Computed values

* TiTaSbO6 [P-1, no. 2]: r²SCANh, of the electrons alone, at long wavelengths Δn 0.130, refr. index 2.305
* (170)-oriented MnCoB3 surface [Cmcm, no. 63]: DFT (r2SCAN) work function 4.92 eV
* ilmenite-type zinc metagermanate: PBEsol, with HSE06's band energies acoustic-phonon share of the inverse hole mobility 1/μ_h (nearest 5%) 5 %, momentum relaxation time τ_m for holes 6 fs, μ_h along c (tetragonal, trigonal or hexagonal) 5 cm²/(V s), hole mobility along the highest-mobility axis (full matrix elements) 5 cm²/(V s), absolute value of the Seebeck coefficient S at p = 10¹⁸ cm⁻³ (p-type, same model) 730 uV/K, hole DOS effective mass from the HSE06 band structure 10.53 mₑ
* IrTe6I3 [R-3c, no. 167], temperature: 600, bands: hse06, carriers: holes, doping: 19: phonons at Γ and the response to a field (r²SCAN+rVV10) static dielectric constant ε_s (AMSET input) 24.5, effective polar-optical-phonon (POP) energy 13 meV
* Mg3Ag2Ga9 [Immm, no. 71]: Meep, on r²SCAN wire-grid polarisation extinction ratio for 365 nm light 31.5 dB, wire-grid transmittance T at λ = 365 nm 79 %
* (110)-oriented antiperovskite Mn3InN surface: DFT (r2SCAN) work function 3.88 eV
* Mg2VO3 [P-3m1], temperature: 300, mass of: Mg, mass: 50.9: Boltzmann equation in r²SCAN, with Mg's mass set to 50.9 (remark: without scattering by spins) directionally averaged κ_L at room temperature from the r2SCAN phonon BTE with one element's mass altered 22.20 W/(m K), phonon thermal conductivity κ_ph in the highest-κ direction at room temperature, from the Boltzmann equation with r2SCAN and a modified mass for one element 25.04 W/(m K), r2SCAN BTE phonon thermal conductivity κ_ph in the direction of poorest heat conduction at room temperature, with one element assigned a different mass 20.78 W/(m K), lattice thermal conductivity anisotropy κ_max/κ_min at room temperature with one element's mass changed (BTE, r2SCAN) 1.20, direction-averaged κ_L at room temperature without isotope scattering (r2SCAN phonon BTE, modified atomic mass for one element) 23.11 W/(m K), κ_ph,a (300 K, r2SCAN BTE, modified mass for one atomic species) 20.78 W/(m K)
* (102)-oriented lanthanum copper oxytelluride surface [P4/nmm, no. 129]: r²SCAN+rVV10 E_vac − E_VBM 3.64 eV
* HfBe2 [P6/mmm, no. 191]: DFT (r2SCAN) ρ 8.33 g/cm^3, formation energy with respect to competing phases 3 meV per atom, atomization energy per atom 4.85 eV/atom, Fermi-level density of states 0.49 per eV per atom; vs expt.: density = 8.322 g/cm³ (X-ray density)
* CdAlBiTe [R3m], temperature: 300, mass of: Bi, mass: 53.0: Boltzmann equation in the hybrid HSE06, with Bi's mass set to 53 relative coherence contribution to the lattice thermal conductivity at room temperature (BTE, HSE06, mass of one element modified) 0.53 %, four-phonon scattering fraction for heat-carrying phonons at room temperature (BTE, HSE06, one element's mass changed) 21.2 %, MFP above which phonons carry half of the heat at room temperature (HSE06 Boltzmann transport, mass of one element altered) 73.3 nm, HSE06 phonon BTE thermal conductivity in the a direction at room temperature with a modified mass for one atomic species 7.76 W/(m K), lattice thermal conductivity along the b axis at room temperature from the Boltzmann transport equation in HSE06 with the atomic mass of one element changed 7.76 W/(m K), c-axis lattice thermal conductivity κ_l at room temperature from Boltzmann transport with the HSE06 hybrid functional and a modified mass for one element 6.58 W/(m K)
* Ba2AgInO4 [P4/mbm, no. 127]: DFT (r2SCAN) mean atomic volume 18.6 Å³/atom
* LaTi4S8 [R-3m, no. 166]: a learned potential, quasi-harmonic to first order, on a structure that the potential relaxed and DFT didn't average linear thermal expansion coefficient at room temperature (machine-learning potential) 9.7 ppm/°C, average linear CTE (300–1000 K, MLIP) 10.5 ppm/°C, average Grüneisen parameter at room temperature from a machine-learning potential 1.006, thermal pressure coefficient at room temperature from a machine-learning potential 1.74 MPa/K, α_a(300 K) from a machine-learned interatomic potential 11.7 ppm/°C, linear thermal expansion coefficient along the b axis at room temperature from a machine-learned potential 11.7 ppm/°C
* YNi4B [P6/mmm]: DFT (r2SCAN) bulk modulus B_0 174 GPa
* HgCd4Te5 [R3m, no. 160]: DFT (r2SCAN) ρ 6.06 g/cm^3, formation energy with respect to competing phases 2 meV per atom, atomization energy per atom 2.10 eV/atom
* Cu3MgV4O14 [P1], temperature: 300: Boltzmann equation in PBEsol (remark: without scattering by spins) average phonon thermal conductivity at room temperature from Boltzmann transport with the PBEsol functional 1.55 W/(m K), lattice thermal conductivity along the least conductive direction at room temperature (BTE, PBEsol) 0.85 W/(m K), lattice thermal conductivity anisotropy κ_max/κ_min at room temperature (PBEsol, BTE) 2.23
* Sc2N [Fd-3m]: r²SCAN+rVV10 shear modulus G 67 GPa, E-modulus 168 GPa
* Na3Sr2TaO6 [Fddd, no. 70]: PBE0 enthalpy of formation -2.51 eV/atom
* quadruple perovskite BiCu3Mn4O12: DFT (r2SCAN) maximum magnetic moment on an individual atom 2.73 μB, magnetization 0.60 T, absolute spin polarisation at the Fermi level 100 %, E(lowest non-FM order) − E(FM) -74 meV per magnetic atom
* chalcopyrite CdSnP2 [I-42d]: evGW0 from r²SCAN lowest direct quasiparticle bandgap at the evGW₀ level 1.22 eV; vs expt.: band gap = 1.17 eV (chalcopyrite)
* (10-1)-oriented Zr5N6 surface [C2/m, no. 12]: DFT (r2SCAN) work function 2.59 eV
* NaLiSi2O5·2H2O [C2/c]: DFT (r2SCAN) enthalpy of formation -2.09 eV/atom
* Mg2NF [I41/amd], (001) surface: DFT (r2SCAN) E_vac − E_VBM 4.24 eV
* Cu3O2(BO3) [P21/c, no. 14]: r²SCAN+U net magnetic moment μ 0.00 Bohr magnetons per atom
* LiScO2 [I41/amd]: hybrid DFT (HSE06) theoretical smallest direct gap 5.78 eV